Calculated properties

BaMoF6 (space group R-3)
functional: r2SCAN+U
effective density of valence states at 300 K: 1.4e+21 per cm³
distance to the next valence band of its spin: 0.00 eV

murdochite-type Ni6MnO8 (space group Fm-3m)
functional: r2SCAN+U
effective density of valence states at 300 K: 3.1e+20 per cm³
distance to the next valence band of its spin: 0.00 eV
distance to the valence top of the other spin: 0.00 eV

Fr2MnBr5 (space group I4mm)
functional: r2SCAN+U+rVV10
effective density of valence states at 300 K: 2.9e+19 per cm³
distance to the next valence band of its spin: 0.25 eV
distance to the valence top of the other spin: 0.37 eV

K2Cd(O2)(SeO4)2 (space group P-1)
functional: r²SCAN
effective density of valence states at 300 K: 3e+20 per cm³
distance to the next valence band of its spin: 0.14 eV
distance to the valence top of the other spin: 0.02 eV

TlBe2WF8 (space group R-3)
functional: r2SCAN+U
effective density of valence states at 300 K: 3.1e+20 per cm³
distance to the next valence band of its spin: 0.20 eV
distance to the valence top of the other spin: 1.52 eV

CuNi2TeO6 (space group P1)
functional: r2SCAN+U
effective density of valence states at 300 K: 4.8e+20 per cm³
distance to the next valence band of its spin: 0.55 eV
distance to the valence top of the other spin: 0.44 eV

HgNpSnCl6 (space group P312)
functional: r2SCAN+rVV10
effective density of valence states at 300 K: 3.3e+19 per cm³
distance to the next valence band of its spin: 0.95 eV
distance to the valence top of the other spin: 0.17 eV

Rb2LiGdF6 (space group Fm-3m)
functional: r²SCAN
effective density of valence states at 300 K: 2.4e+21 per cm³
distance to the next valence band of its spin: 0.00 eV
distance to the valence top of the other spin: 0.72 eV

HgGaF6 (space group P-1)
functional: r²SCAN
effective density of valence states at 300 K: 7.1e+20 per cm³
distance to the next valence band of its spin: 0.10 eV
distance to the valence top of the other spin: 0.02 eV

Pb2Cu10O4(SeO3)4Cl7 (space group Cm)
functional: r2SCAN+rVV10
effective density of valence states at 300 K: 1.9e+20 per cm³
distance to the next valence band of its spin: 0.01 eV
distance to the valence top of the other spin: 0.10 eV

EuHgBr2 (space group R-3m)
functional: r2SCAN+rVV10
effective density of valence states at 300 K: 1.6e+21 per cm³
distance to the next valence band of its spin: 0.00 eV
distance to the valence top of the other spin: 2.14 eV

NaCoMnCl6 (space group C2/c)
functional: r2SCAN+U
effective density of valence states at 300 K: 3.1e+20 per cm³
distance to the next valence band of its spin: 0.00 eV
distance to the valence top of the other spin: 0.27 eV

Cs2TaBr2Cl4 (space group I4/mmm)
functional: r2SCAN+rVV10
effective density of valence states at 300 K: 3.1e+19 per cm³
distance to the valence top of the other spin: 2.74 eV

AlAmTeO6 (space group P-31c)
functional: r²SCAN
effective density of valence states at 300 K: 1.1e+21 per cm³
distance to the next valence band of its spin: 0.00 eV
distance to the valence top of the other spin: 2.24 eV

EuV2O6(IO3) (space group Pbcm)
functional: r²SCAN
effective density of valence states at 300 K: 2.3e+20 per cm³
distance to the next valence band of its spin: 0.00 eV
distance to the valence top of the other spin: 0.08 eV

Tl4USe4 (space group C2/m)
functional: r2SCAN+rVV10
effective density of valence states at 300 K: 3.3e+20 per cm³
distance to the next valence band of its spin: 0.24 eV
distance to the valence top of the other spin: 0.62 eV

Rb3CrF6 (space group Fm-3m)
functional: r2SCAN+U
effective density of valence states at 300 K: 4.6e+21 per cm³
distance to the next valence band of its spin: 0.00 eV
distance to the valence top of the other spin: 2.41 eV

NaZnCrF6 (space group P-31c)
functional: r2SCAN+U
effective density of valence states at 300 K: 2.7e+21 per cm³
distance to the next valence band of its spin: 0.00 eV
distance to the valence top of the other spin: 1.41 eV

RbMgRuBr6 (space group P312)
functional: r2SCAN+rVV10
effective density of valence states at 300 K: 4.4e+20 per cm³
distance to the next valence band of its spin: 0.02 eV
distance to the valence top of the other spin: 0.27 eV

K2VF6 (space group C2/m)
functional: r2SCAN+U
effective density of valence states at 300 K: 3.4e+20 per cm³
distance to the next valence band of its spin: 2.74 eV
distance to the valence top of the other spin: 2.74 eV

KLiMn2F6 (space group R3)
functional: r2SCAN+U
effective density of valence states at 300 K: 2.6e+21 per cm³
distance to the next valence band of its spin: 0.00 eV
distance to the valence top of the other spin: 0.10 eV

TlGdBeF6 (space group P21/m)
functional: r²SCAN
effective density of valence states at 300 K: 3.5e+20 per cm³
distance to the next valence band of its spin: 0.00 eV
distance to the valence top of the other spin: 0.05 eV

AcAmZr2O7 (space group Imma)
functional: r²SCAN
effective density of valence states at 300 K: 5e+20 per cm³
distance to the next valence band of its spin: 0.09 eV
distance to the valence top of the other spin: 2.02 eV

YZr4O9 (space group P1)
functional: r²SCAN
effective density of valence states at 300 K: 1.5e+20 per cm³